Computed values

Compound & System & Theory & Remark & QCC C_Q for Zn-67 [MHz] \\
\hline
amorphous InGaZnO$_{4}$ with a low mass density of 5.53 g cm⁻³ & Zn atom (bonded to 4 O at 1.93 to 2.09 Å), pristine structure from quench run 8 & HSE06 on r²SCAN geometries & such values missed their lab check; a learned potential made the glass & 28.1 \\